We ran DFT-r2SCAN on LiPd2Te in No. 225 and found that its magnetic moment is 0.0 μB/atom.

When Ag3Cd5Ga9Te20 in No. 146 is calculated with r2SCAN+rVV10, the shear modulus is 13 GPa and the Young's modulus is 33 GPa.

When LiZnGaSi3AsSe in No. 166 is calculated with DFT-r2SCAN, the density is 3.84 g/cm³, the energy above competing phases is 81 meV/atom and the cohesive energy is 3.57 eV/atom.

We ran DFT-r2SCAN on MgIn in No. 88 and found that its shear modulus is 14 GPa and its Young's modulus is 37 GPa.

When PbBiFeTiO6 in R3 is calculated with r2SCAN+U, the largest longitudinal piezoelectric stress coefficient is 8.14 C/m² and the hydrostatic piezoelectric coefficient is 29.6 pC/N.

We ran Boltzmann equation in r2SCAN, with Ti's mass set to 16 on Pt2TiO6 in No. 12 (temperature: 300, mass of: Ti, mass: 16.0) and found that its share of the lattice thermal conductivity that is tunnelling between modes at 300 K by the Boltzmann equation in r2SCAN, with one element's mass changed is 2.16 %, its share of the heat-carrying phonons' scattering that is by four-phonon collisions at 300 K by the Boltzmann equation in r2SCAN, with one element's mass changed is 10.1 %, its free path beyond which half of the heat is carried at 300 K by the Boltzmann equation in r2SCAN, with one element's mass changed is 76.1 nm, its lattice thermal conductivity along a at 300 K by the Boltzmann equation in r2SCAN, with one element's mass changed is 15.45 W/(m K), its lattice thermal conductivity along b at 300 K by the Boltzmann equation in r2SCAN, with one element's mass changed is 55.83 W/(m K) and its lattice thermal conductivity along c at 300 K by the Boltzmann equation in r2SCAN, with one element's mass changed is 9.55 W/(m K).

When the (211) surface of NaInPb2 in P4/mmm is calculated with DFT-r2SCAN, the work function is 3.5 eV.

We ran r2SCAN+U on Ba2CuWO6 in No. 139 and found that its density is 7.61 g/cm³ and its energy above competing phases is 4 meV/atom.

When a (110)-oriented surface of CuB3SeS3 in No. 12 is calculated with DFT-r2SCAN, the surface energy is 0.6 J/m2.

When TiNb3O8 in No. 115 is calculated with DFT-r2SCAN, the formation energy is -2.8 eV/atom.

We ran DFT-r2SCAN on Ca2Nd2O3N in No. 166 and found that its contrast of the reflectance between polarisations at 633 nm is 25 points, its mean ε2 of the transitions between bands from 800 to 2500 nm is 0.2, its mean absorption of a small sphere in water from 700 to 1350 nm is 24.7 μm² per μm³ and its mean absorption of a small sphere in water from 400 to 700 nm is 19.8 μm² per μm³.

We ran r2SCAN+U on NiIn2O4 in No. 91 and found that its bulk modulus is 169 GPa.

We ran DFT-r2SCAN on Mo8O15N in P1 and found that its formation energy is -2.0 eV/atom.

When Ta3N2 in No. 194 is calculated with r2SCAN+rVV10, the volume is 12 Å³/atom.

We ran DFT-HSE06 on BaSnIr2O6 in No. 12 and found that its theoretical band gap is 3.0 eV.

When LiSb2 in No. 225 is calculated with r2SCAN+rVV10, the density is 5.81 g/cm³, the energy above competing phases is 142 meV/atom, the cohesive energy is 2.59 eV/atom and the states at Fermi level is 0.37 per eV per atom.

We ran DFT-r2SCAN on CaFeC in No. 134 and found that its density is 3.63 g/cm³, its energy above competing phases is 326 meV/atom, its cohesive energy is 4.62 eV/atom and its states at Fermi level is 0.40 per eV per atom.

In experiments on CdTiO3 (Pnma), the density is 6.5 g/cm³ (orthorhombic, 298 K). When perovskite CdTiO3 in No. 62 is calculated with DFT-r2SCAN, the density is 6.30 g/cm³, the energy above competing phases is 27 meV/atom and the cohesive energy is 5.38 eV/atom.

When Mg3Zn3Mn2Mo7ON14 in P3m1 is calculated with DFT-r2SCAN, the Debye mean of the sound speeds is 4.88 km/s, the highest sound speed in any direction is 8.56 km/s, the lowest sound speed in any direction is 3.62 km/s, the acoustic impedance of a polycrystal is 56.6 MRayl and the least lattice thermal conductivity at 300 K by Cahill's model is 1.51 W/(m K).

When KCo2As2 in No. 139 is calculated with DFT-r2SCAN, the resistivity at 300 K of a square wire 8 nm wide in r2SCAN is 30.8 μΩ cm.

When MgCdSn2P4 in No. 82 is calculated with r2SCAN+rVV10, the lattice thermal conductivity in its best direction at 300 K by the Boltzmann equation in r2SCAN is 14.57 W/(m K).

When Mg3Rh4Al in No. 166 is calculated with phonons alone in r2SCAN, at 300 K, the mean free path of electrons at 300 K in r2SCAN, with any correction for spin-orbit coupling is 21.3 nm and the phonon-limited resistivity at 300 K is 4.62 μΩ cm.

We ran DFT-r2SCAN on Cs2Cd(SeO3)2 in R-3m (temperature: 300) and found that its lattice thermal conductivity in its best direction at 300 K by the Boltzmann equation in r2SCAN is 1.54 W/(m K), its mean lattice thermal conductivity with one isotope of each element at 300 K by the Boltzmann equation in r2SCAN is 1.30 W/(m K), its share of the heat-carrying phonons' scattering that is by four-phonon collisions at 300 K by the Boltzmann equation in r2SCAN is 14.0 %, its free path beyond which half of the heat is carried at 300 K by the Boltzmann equation in r2SCAN is 9.7 nm, its lattice thermal conductivity along a at 300 K by the Boltzmann equation in r2SCAN is 1.54 W/(m K) and its lattice thermal conductivity along b at 300 K by the Boltzmann equation in r2SCAN is 1.54 W/(m K).

When ScMo(BO3)2 in No. 148 is calculated with r2SCAN+U, the magnetic moment is 0.0 μB/atom.

We ran r2SCAN+rVV10 on Li2BiSbSe4 in No. 74 and found that its magnetic moment is 0.0 μB/atom.

When ThCoSb in F-43m is calculated with DFT-r2SCAN, the magnetic moment is 0.0 μB/atom.

We ran DFT-r2SCAN on a (111)-oriented surface of Ta13Nb2 in No. 136 and found that its surface energy is 2.8 J/m2.

We ran r2SCAN+rVV10 on Sr2ZnAs2 in No. 72 (temperature: 300) and found that its lattice thermal conductivity in its best direction at 300 K by the Boltzmann equation in r2SCAN is 2.49 W/(m K), its mean lattice thermal conductivity with one isotope of each element at 300 K by the Boltzmann equation in r2SCAN is 2.21 W/(m K), its share of the heat-carrying phonons' scattering that is by four-phonon collisions at 300 K by the Boltzmann equation in r2SCAN is 6.4 %, its free path beyond which half of the heat is carried at 300 K by the Boltzmann equation in r2SCAN is 20.2 nm, its lattice thermal conductivity along a at 300 K by the Boltzmann equation in r2SCAN is 2.18 W/(m K) and its lattice thermal conductivity along b at 300 K by the Boltzmann equation in r2SCAN is 1.95 W/(m K).

When ReTcO6 in No. 225 (spin-orbit: if heavy) is calculated with the Boltzmann equation for a metal (r2SCAN, scaled by Ziman's formula, with PBEsol's spin-orbit correction), the phonon-limited resistivity at 77 K by Ziman's formula in r2SCAN, with any correction for spin-orbit coupling is 0.51 μΩ cm.

When Ni(BrO3)2 in No. 143 is calculated with r2SCAN+U (remark: the magnetic order is undecided), the magnetic moment is 0.2 μB/atom.

When WC-type TaAs is calculated with DFT-r2SCAN, the magnetic moment is 0.0 μB/atom.

We ran r2SCAN with the gap of HSE06, with independent particles on GeOS in No. 24 and found that its film's extinction coefficient k at 193 nm is 1.02 and its film's refractive index n at 193 nm is 2.22.